First-principles data

hybrid DFT (HSE06) gives IrCoCuAl (F-43m) a bulk modulus K of 180 GPa.
DFT-PBEsol predicts that Cs₂CoCl₅F (I4mm) has a bulk modulus K of 11 GPa.
PET-OMAD-S (machine-learned potential) gives ZrInZn₂ (P4/mmm) a bulk modulus K of 96 GPa.
SevenNet-l3i5 (machine-learned potential) predicts that In₃TePS (P3m1) has a bulk modulus K of 54 GPa.
DFT-PBEsol gives Mn5Ru (Cmmm) (remark: doubtful) a bulk modulus K of 178 GPa.
DFT-PBEsol gives Sr2CdO3 (Imm2) a bulk modulus K of 99 GPa.
DFT-PBEsol predicts that NiAu₂AgIn (P3m1) has a bulk modulus K of 124 GPa.
DFT-PBEsol gives SrZrO₂S (P4mm) a bulk modulus K of 93 GPa.
DFT-PBEsol gives ordered Cd₀.₅Mg₀.₅Se₀.₂₅S₀.₇₅ (C2) a bulk modulus K of 57 GPa.
PET-MAD-S 1.6 (machine-learned potential) gives Nb4TiMo3 (P4/mmm) a bulk modulus K of 136 GPa.
PET-OMAD-S (machine-learned potential) predicts that Ti₆As (P-31m) has a bulk modulus K of 101 GPa.
DFT-PBEsol gives BaSrBeAs2 (Cmc21) a bulk modulus K of 41 GPa.